Simulation summary

According to r²SCAN+D3(BJ), HfZrSeO$_{5}$ (space group #6) has a mean distance between the O site and its first-shell neighbors of 2.038 Å.